First-principles data

formula, space group, system, method, remark, result
ordered Zr0.5Ti0.5WSi2, Pm, -, WC, -, density of states within about 0.2 eV of the Fermi level 0.667 states/eV per atom
EuSnN2, P3m1, -, DFT (PBEsol), -, density of states within about 0.2 eV of the Fermi level 0.674 states/eV per atom; mean Fermi velocity 1.217 10⁵ m/s; spin polarisation near the Fermi level 87.91 %; largest spin moment on one atom 6.778 μB
RuNbO4, Cmmm, "+1.5% shear, axes [100] and [010]", DFT (PBE), -, density of states within about 0.2 eV of the Fermi level 0.568 states/eV per atom; spin polarisation near the Fermi level -45.45 %; largest spin moment on one atom 0.803 μB; energy relative to the unstrained cell 0.204 meV/atom; shear stress 0.391 GPa
SrMnSn2, I4/mmm, -, DFT (PBE), not the ground state, density of states within about 0.2 eV of the Fermi level 0.824 states/eV per atom; spin polarisation near the Fermi level -16.06 %; largest spin moment on one atom 3.452 μB
KSb2, Fd-3m, in the unit cell of KBi2, WC, doubtful, density of states within about 0.2 eV of the Fermi level 0.825 states/eV per atom
ZrV4N5, Immm, uniaxially strained by +1.2% along [100], DFT (PBEsol), -, "density of states within about 0.2 eV of the Fermi level 0.711 states/eV per atom; uniaxial stress, positive in tension 4.633 GPa"
rock-salt HfN, Fm-3m, -1.5% biaxial strain in the (001) plane, DFT (PBEsol), -, "density of states within about 0.2 eV of the Fermi level 0.293 states/eV per atom; mean Fermi velocity 11.09 10⁵ m/s; energy relative to the unstrained cell 12.49 meV/atom; mean in-plane stress, positive in tension -12.10 GPa"
rocksalt bismuth monoselenide, -, -, DFT (PBE), -, density of states within about 0.2 eV of the Fermi level 0.752 states/eV per atom; mean Fermi velocity 9.389 10⁵ m/s
Sn2Pb3Si3, P3m1, -, optB86b-vdW, -, density of states within about 0.2 eV of the Fermi level 0.451 states/eV per atom
SnGeSc2Te5, R3m, -, optB88-vdW, -, density of states within about 0.2 eV of the Fermi level 0.208 states/eV per atom
GeSc2Se2Te2, R3m, "ε_biax = +3% in the (0001) plane, all other strains zero", r2SCAN meta-GGA, -, density of states within about 0.2 eV of the Fermi level 0.205 states/eV per atom
zincblende Sn0.5Ge0.5, -, uniaxially strained by +0.5% along [111], DFT (PBE), -, "density of states within about 0.2 eV of the Fermi level 0.060 states/eV per atom; energy relative to the unstrained cell 0.143 meV/atom; uniaxial stress, positive in tension 0.388 GPa"